Q: What does PBEsol+U give for VTlF₃ (Pm-3m)?
A: The computed band gap is 1.0 eV.

Q: What does HISS+SOC give for MgZn₄S₄Se (Imm2)?
A: The computed band gap is 3.6 eV.